BaHfO$_6$SrTi (Pmmm) / AM05 (remark: doubtful) / harmonic average of the effective mass of holes over crystal directions 1.273 m₀
BiSbSnTe$_4$ (R3m) / r2SCAN+rVV10 / harmonic average of the effective mass of holes over crystal directions 0.133 m₀
SnPtS3Se (Pm), sheet, 1 layer / PBE+D3(BJ) / harmonic average of the effective mass of holes over crystal directions 0.490 m₀
LaO$_8$Ta$_2$Y (C2) / GGA-PBE / harmonic average of the effective mass of holes over crystal directions 2.115 m₀
Rb2B2SeS5 (P21) / r²SCAN / harmonic average of the effective mass of holes over crystal directions 1.475 m₀ / mixing energy relative to RbBSe$_3$ and RbBS$_3$ in the P21/c structure -5.317 meV atom⁻¹
Sn2PtSSe5 (Cm) / GGA-PBE / harmonic average of the effective mass of holes over crystal directions 0.353 m₀
BrClN$_2$Ti$_2$ (Pmm2) / PBE+D3(BJ) (remark: doubtful) / harmonic average of the effective mass of holes over crystal directions 0.292 m₀
KRb3Hg2O4 (Amm2) / GGA-PBE (remark: doubtful) / harmonic average of the effective mass of holes over crystal directions 2.607 m₀